{"compound": "praseodymium scandium silicide Pr₂ScSi₂", "space_group": "P4/mbm, tetragonal", "system": "(3 0 1) slab", "method": "r2SCAN meta-GGA", "surface formation energy [J m-2]": 1.27}